Ba2(PO4)I (I4/mcm, no. 140); r2SCAN+rVV10; magnetic moment: 0.00 μ_B/atom
Sc4Ir3Sn (P4/mmm); DFT-r2SCAN; magnetic moment: 0.00 μ_B/atom
Rb17Na6InAl8F48 (Fm-3m); DFT-r2SCAN; magnetic moment: 0.00 μ_B/atom
NbO2F (P3121); r2SCAN+rVV10; magnetic moment: 0.00 μ_B/atom
ordered In0.5Al0.5Cl2 (I41/a, no. 88); DFT-r2SCAN; magnetic moment: 0.00 μ_B/atom
SrO3 (strontium oxide) (Aea2, no. 41); DFT-r2SCAN; magnetic moment: 0.00 μ_B/atom
Li4Cd2Si2TeSe7 (Pm); HSE06+D3; magnetic moment: 0.00 μ_B/atom
NaNbN2 (sodium niobium nitride) (R3, no. 146); DFT-r2SCAN; magnetic moment: 0.00 μ_B/atom
Sc2NiGe6 (C2/m); DFT-r2SCAN; magnetic moment: 0.00 μ_B/atom
YCo (P63/mmc); DFT-r2SCAN; magnetic moment: 0.00 μ_B/atom; vs lab value: YCo (amorphous): saturation moment per atom 0.3 μB (film, 4.2 K)
wurtzite-derived manganese germanium nitride; DFT-HSE06; magnetic moment: 0.00 μ_B/atom
La2Ru3Ge5 (lanthanum ruthenium germanide) (Ibam, no. 72); DFT-r2SCAN; magnetic moment: 0.00 μ_B/atom
ScZr3C3Br2 (P2/m, no. 10); DFT-r2SCAN; magnetic moment: 0.00 μ_B/atom
PbTi2O6 (lead titanium oxide) (C2/m, no. 12); DFT-HSE06; magnetic moment: 0.00 μ_B/atom
MgTaZn6 intermetallic (Fm-3m, no. 225); DFT-r2SCAN; magnetic moment: 0.00 μ_B/atom
Co2SiB2 (Immm); DFT-r2SCAN (remark: the magnetic order is undecided); magnetic moment: 0.00 μ_B/atom